With B3LYP-D4/C-PCM, we obtain for the first intermediate in the aqueous cleavage of the Si-Si bond of SiF3-SiH(SiH3)2 (a cluster model of silicon) by water (3 further explicit waters, in pure water, associative path; at this point: adduct) a Si-Si distance (bond to the leaving group) of 2.338 Å, a Si-O distance (new bond) of 1.739 Å and an angle between the new bond and the bond to the leaving group of 119 degrees.
Calculations on the second transition state in the aqueous oxidation of the Si-Si bond of SiH2(SiH3)-SiH3 (a cluster model of silicon) by HO2⁻ (1 further explicit water, etchant at 1 mol/L, multistep oxidation; at this point: Si-O forms, Si-Si breaks and O-O breaks) with B3LYP-D4/C-PCM yield a Si-Si distance (bond to the leaving group) of 2.517 Å, a magnitude of the imaginary frequency of 422 cm-1, a Si-O distance (forming bond) of 2.583 Å and an angle between the forming bond and the bond to the leaving group of 40 degrees.
Calculations on the second transition state in the aqueous cleavage of the Si-Si bond of Si(OH)2-Si on an edge of a ten-atom cage cut from silicon and capped with H, as on a (100) face (a cluster model of silicon) by F⁻ with NH4⁺ (3 further explicit waters, etchant at 1 mol/L, its parts already together, associative path; at this point: Si-Si breaks) with B3LYP-D4/C-PCM yield a Si-Si distance (bond to the leaving group) of 3.002 Å and a magnitude of the imaginary frequency of 48 cm-1.
Calculations on the second transition state in the aqueous cleavage of the Si-Si bond of Si(SiH3)(OH)2-SiH3 (a cluster model of silicon) by F⁻ (no further explicit waters, etchant at 1 mol/L, associative path; at this point: Si-Si breaks) with B3LYP-D4/C-PCM yield a Si-Si distance (bond to the leaving group) of 3.594 Å and a magnitude of the imaginary frequency of 51 cm-1.
Calculations on the third transition state in the aqueous cleavage of the Si-Si bond of SiF3-SiH2CH3 (a cluster model of carbon-doped silicon) by F⁻ (3 further explicit waters, etchant at 1 mol/L, associative path; at this point: Si-Si breaks and H transfer) with B3LYP-D4/C-PCM yield a Si-Si distance (bond to the leaving group) of 2.962 Å and a magnitude of the imaginary frequency of 1153 cm-1.
Calculations on the second intermediate in the aqueous cleavage of the Si-Si bond of SiF-Si at a corner of a ten-atom cage cut from silicon and capped with H, as on a (111) face (a cluster model of silicon) by HF2⁻ with NH4⁺ (3 further explicit waters, etchant at 1 mol/L, its parts already together, associative path; at this point: with the bond broken and a new group on the center) with B3LYP-D4/C-PCM yield a Si-Si distance (bond to the leaving group) of 3.775 Å.
Calculations on the second intermediate in the aqueous oxidation of the Si-Si bond of Si(OH)-Si at a corner of a ten-atom cage cut from silicon and capped with H, as on a (111) face (a cluster model of silicon) by H2O2 with NH3 (3 further explicit waters, etchant at 1 mol/L, its parts already together, multistep oxidation; at this point: with the bond broken and a new group on the center) with B3LYP-D4/C-PCM yield a Si-Si distance (bond to the leaving group) of 3.415 Å.
With B3LYP-D4/C-PCM, we obtain for the first transition state in the aqueous cleavage of the Si-Si bond of SiH2(NH2)-SiH3 (a cluster model of silicon-rich nitride) by OH⁻ (3 further explicit waters, etchant at 1 mol/L, associative path; at this point: Si-O forms and H transfer) a Si-Si distance (bond to the leaving group) of 2.347 Å, a magnitude of the imaginary frequency of 836 cm-1, a Si-O distance (forming bond) of 3.057 Å and an angle between the forming bond and the bond to the leaving group of 68 degrees.
With B3LYP-D4/C-PCM, we obtain for the transition state in the aqueous cleavage of the Si-Si bond of Si(SiH3)3-SiH3 (a cluster model of silicon) by HF with H3O⁺ (3 further explicit waters, etchant at 1 mol/L, its parts already together, direct path with no adduct; at this point: Si-F forms, Si-Si breaks and 3 H transfers) a Si-Si distance (bond to the leaving group) of 3.319 Å, a magnitude of the imaginary frequency of 219 cm-1, a Si-F distance (forming bond) of 1.707 Å and an angle between the forming bond and the bond to the leaving group of 177 degrees.